DFT results

CsYSe2 [P6_3/mmc] | r2SCAN | magnetization M: 0.0 μB/atom
NaWO3 [Pm-3m], (110) slab | r2SCAN | surface formation energy: 1.6 J/m2
TlAsSe2 [P2_1] | HSE06 | calculated minimum direct energy gap: 1.92 eV
KLa2PTe2 [P-3m1] | r2SCAN+rVV10 | formation energy: -1.7 eV atom⁻¹
orthorhombic CsCaI3 [Pnma] | r2SCAN | average volume per atom: 46 Å³ per atom
three-coordinated O vacancy next to Sn and Sc dopants in the polar phase of HfO2 (Δμ(O) = −2 eV) | VASP (PBEsol, Makov-Payne) (remark: Fermi level 2 eV below the conduction edge) | defect formation energy: 1.55 eV
SiC (wurtzite, doping 1E+16 cm⁻³, layer thickness 6 µm) | Quantum ESPRESSO (PBE) | breakdown voltage V_B: 679 V | critical breakdown field: 1.66 MV/cm | E(α_n = 10⁴ cm⁻¹): 1.75 MV/cm | electron drift velocity v_d at breakdown: 1.17 10⁷ cm/s
SiGeO4 in the laumontite (LAU) framework at 3 bar and 258 K, 10% Kr, balance Ar | Our DFT code (rVV10) | selectivity: 18.8
ZnTe, doped with 10^17.5 cm⁻³ As and 10^17.4 cm⁻³ O, grown at 700 °C with anion share 0 | VASP (PBEsol) (remark: in holes, at the solubility limit) | log10 of the doping limit per cubic centimeter: 18.11
Y3Ni2PdTl3 [P-62m] | r2SCAN | theoretical density: 9.67 g/cm3 | signed distance to the hull of all other phases (positive above): 36 meV/atom | atomization energy per atom: 4.03 eV atom⁻¹ | electronic DOS g(E_F): 0.73 per eV per atom
scheelite-type ZrGeO4 | GW (G₀W₀@r2SCAN) | calculated VBM–CBM gap: 6.3 eV
Ni2Pd2Bi3Sb [P-6m2] | r2SCAN | formation energy: -0.2 eV atom⁻¹
H3CO–Si–Si(O)(O)–OCH3 dimers at −1% strain | PBE | E_strain + E_steric: 0.90 eV per dimer | ionization energy E_I: 3.65 eV
RhBO3 [R-3c] | r2SCAN+rVV10 | average volume per atom: 9 Å³ per atom
BaY2NiO5 [Immm], neutral O vacancy | r2SCAN+U | ΔM_tot per vacancy: 0.00 μB
BeGa2Se4 [P-42m] | HSE06+D3 | calculated VBM–CBM gap: 2.4 eV